DFT results

Crystal; System; Theory; Remark; Thermodynamic charge-state transition energy (+4/+3) measured from the valence band top of amorphous In2O3 [eV]; Thermodynamic charge-state transition energy (+3/+1) measured from the valence band top of amorphous In2O3 [eV]
O vacancy with extra NH, near the a-HfO2/a-In2O3 interface; 1.0 angstroms inside the HfO2 (amorphous) from interface 1; TASK; "one site in one model; the passivant doesn't stay bonded at the defect; its depth differs with its charge; the same calculation in HSE06 missed its lab check"; 0.90; 0.81